formula	symmetry	system	functional	remark	result
clean anatase TiO₂(101)	-	top Ti atom (originally bonded to 5 O) carrying 3 acnac (the surface has 3 H on its O atoms; acnac = 4-iminopent-2-en-2-olate), surface unit cell of 1.55 nm²	r2SCAN+rVV10	a state may be metastable; crowded by its periodic images	Bader atomic charge of Ti 2.31 e; net Bader charge of all ligands -1.55 e; outward shift of the Ti atom 2.89 Å; shortest surface bond of the Ti atom 1.83 Å; number of surface atoms still bonded to the Ti atom 1
ZB ZnS(110) at a coverage of 1 H₂S per top-layer Zn (2/3 as H₂S*, 1/3 as SH* + H*)	-	band of the S-H stretch of weakly hydrogen-bonded SH2 bonded to Zn (the 2nd highest in wavenumber of 4 such; one mode per cell), 1.2 nm² supercell	PBEsol	-	average length of the stretching bonds 1.385 Å
gaseous Pt(CO)2(PMe3)	-	name: dicarbonyl(trimethylphosphine)platinum	B2GP-PLYP-D3(BJ)//ωB97X-D3(BJ)	not checked against measurements	vertical ionization energy 7.85 eV; adiabatic ionization energy 7.06 eV; electron affinity at the fixed neutral geometry 0.39 eV; adiabatic electron affinity (AEA) 0.59 eV; E(neutral) − E(anion) at the anion's equilibrium geometry 0.69 eV
bare Ni(111)	-	ordered monolayer of the alkyne C14H26 (R-C≡CH → RCC* + ½ H2, R = dodecyl), 5.5 molecules per nm², 2 per cell	optB88-vdW on rev-vdW-DF2 geometries	not checked against measurements; uncertain by about 0.2 μB	change in spin moment of the ferromagnetic slab upon adsorption -1.2 μB per molecule
one Cl atom on free-standing graphene with a divacancy whose 4 rim atoms are replaced by N and O in turn	-	-	HSE06-D3(BJ) on r2SCAN+rVV10 geometries	r2SCAN+rVV10 missed the one such barrier measured; bonds of the sheet break open; partly strain, at r2SCAN+rVV10's lattice constant	ETS for permeation (relative to the free atom) 1.53 eV; transition-state energy for passing through the sheet, relative to ½ Cl₂ 2.84 eV; penetration TS energy referenced to an adatom on the defect-free sheet 2.21 eV
MoP	P6̄m2	free-standing (101̄0) nanofilm (thickness 1.12 nm), thickness: 8 atomic layers, termination: asymmetric (P on top), adsorbate: O (ordered, top side only), coverage: 9.7 atoms/nm²	r2SCAN	-	relaxed interlayer spacing d_1,2 (layers numbered from the top) 0.937 Å; relaxed interlayer spacing d_2,3 (layers numbered from the top) 1.843 Å; relaxed interlayer spacing d_3,4 (layers numbered from the top) 0.908 Å
reaction of Ta(OH)₃I₂ with H₂O to form Ta(OH)₄I and HI in the gas phase	-	-	r2SCAN-D4//ωB97X-D3(BJ)	the same calculation in ωB97M-V missed its lab check on activation energies	enthalpy of the singlet transition state for step 2 of 2 relative to the separated reactants at 298 K -34.6 kJ/mol
F-for-O substitution in amorphous In-Zn oxide with 2 In to every 1 Zn	-	at an O site with original In–O bond lengths of 2.05, 2.11 and 2.13 Å	HISS	a learned potential made the glass; not checked against measurements; one site in one model; one of its charges may have a lower form; includes a lasting rearrangement of the glass	(+/-) defect level below the bottom of the conduction band -0.33 eV
C-type Sc₂O₃	-	N replacing O (N_O), overall spin moment 0 μB when the defect charge is +1, 1 μB when it is 0	HSE06 + one-dimensional multiphonon theory	a lower electronic state was found; the carrier changes its orbital on the way; one vibration describes it poorly; near or past the s-wave limit, so it only shows fast capture; such values missed their lab check badly, and real capture can be far faster	hole trapping cross-section at room temperature, direct multiphonon mechanism, trap charge 0 before capture 6.1e-15 cm²; hole trapping cross-section at 150 K, direct multiphonon mechanism, trap charge 0 before capture 6.1e-15 cm²; hole trapping cross-section at 450 K, direct multiphonon mechanism, trap charge 0 before capture 6.8e-15 cm²; nonradiative hole capture coefficient at room temperature, direct multiphonon emission, for a centre initially in charge state 0 2.7e-08 cm³/s; Ea of the hole-capture cross-section σp(T) around 300 K (initial charge state q = 0) 0.01 eV
aqueous cleavage of the Si-N bond of SiCl(OH)2-NHSiH3 (a cluster model of nitride with leftover Cl) by F⁻	-	with 3 extra explicit water molecules and 1 M etchant, via an associative route	DLPNO-CCSD(T)/CBS//B3LYP-D4 plus ωB97M-V/SMD solvation	this method missed its lab check; the change with temperature is unreliable; ωB97M-V's Si-N barriers are far below those from measured etch rates	log10 of the pseudo-first-order Eyring rate constant per bond in s⁻¹ at 80 °C and 1 mol/L etchant 0.1
near-interface V_O–N defect in the o-HfO₂(100)/a-SiO₂ stack	-	0.3 Å deep in the o-phase HfO₂, relative to interface 1	HSE06	one site in one model; the defect moves or rebonds away from this site	spin-only total magnetic moment of the supercell, charge state +4 1 Bohr magnetons; nearest-neighbour distance of the N atom (N–O), q = +4 1.274 Å; IAO partial charge on N (charge state +4) 0.11 e; peak single-atom spin from Hirshfeld population analysis, on N, in the +4 charge state 0.47 Bohr magnetons
gaseous AlMe2(hmds)	-	name: (bis(trimethylsilyl)amido)dimethylaluminium	G0W0@ωB97X-D3(BJ)//ωB97X-D3(BJ)	not checked against measurements	negative of the energy of occupied level 14 relative to vacuum, counted from the highest, degenerate levels grouped 21.8 eV; negative of the energy of occupied level 15 relative to vacuum, counted from the highest, degenerate levels grouped 22.1 eV; negative of the energy of occupied level 16 relative to vacuum, counted from the highest, degenerate levels grouped 22.5 eV; negative of the energy of occupied level 17 relative to vacuum, counted from the highest, degenerate levels grouped 22.9 eV; negative of the energy of occupied level 18 relative to vacuum, counted from the highest, degenerate levels grouped 24.7 eV